| compound | symmetry | case | functional | remark | result |
|---|---|---|---|---|---|
| In4Al4P7As | P2 | S substituting for P (site 3 of 5), 1 in 14 | r2SCAN meta-GGA | - | a-axis lattice constant 5.690 Å; b lattice parameter 5.763 Å; lattice constant c 11.36 Å; average distance from the impurity site to the 4 nearest atoms 2.541 Å; change in cell volume per atom 0.194 % |
| Yb4H4BrCl3 | I4mm | - | HSE06 hybrid DFT | - | theoretical band gap 2.8 eV |
| Au3Cu2 | #69 | - | r2SCAN meta-GGA | - | DOS within ~0.4 eV of EF 0.275 states/eV per atom |
| Sc5PdGa4 | #123 | - | DFT (PBEsol) | - | enthalpy of formation -0.7 eV per atom |
| ZrAuZn4 | #191 | Ti replacing Zr, 1 in 6 | HSE06 hybrid DFT | - | DOS within ~0.4 eV of EF 0.338 states/eV per atom |
| Fr2TaOCl5 | #107 | Te replacing Cl (site 2 of 2), 1 in 20 | BEEF-vdW | doubtful | theoretical widest DOS gap near the Fermi level EF 0.797 eV |
| PtNi2CuAl4 | #99 | - | r2SCAN+SOC | - | DOS within ~0.4 eV of EF 0.334 states/eV per atom |
| Co2ZrGe2 | #139 | (100) surface plane, 3.8 Å film | HISS+SOC | doubtful: it includes the strain energy of another functional's geometry | surface energy σ 2.2 J m⁻² |
| GaAl4PAs4 | #44 | (100) surface plane, 6.0 Å film | r2SCAN meta-GGA | - | conduction band minimum below the vacuum level 4.9 eV |
| VRh | P2/m | - | r2SCAN meta-GGA | - | a-axis lattice constant 4.488 Å; b lattice parameter 2.758 Å; lattice constant c 6.547 Å; density 9.503 g/cm^3; average nearest-neighbour interatomic distance 2.535 Å; conventional unit cell angle β 95.63 degrees |
| YIr6Ge3Si | #187 | neutral interstitial Ir, 33-atom cell | r2SCAN-L | - | DOS within ~0.4 eV of EF 0.377 states/eV per atom |
| Mg2Ge2PAs3 | #5 | In replacing Ge, 1 in 8 | PET-MAD-S 1.6+D3(BJ) (machine-learned potential) | - | substitutional energy -0.1 eV |
| SnAsTe3 | #160 | two-dimensional crystal, 3 layers | HSE06 hybrid DFT | - | theoretical band gap 0.0 eV |
| LaBiTe | #129 | Se replacing Te, 1 in 8 | M06-2X | doubtful | theoretical widest DOS gap near the Fermi level EF 2.171 eV; theoretical HOMO-LUMO gap 2.171 eV |
| Ba2Au5Ga | - | (100) slab, about 10 Å thick (on the ordered crystal's own axes), with Zn for the outermost Au | r2SCAN meta-GGA | - | E_vac − EF 3.5 eV |
| GeSc2Te4 | #82 | - | DFT (PBEsol) | - | bulk modulus 20 GPa |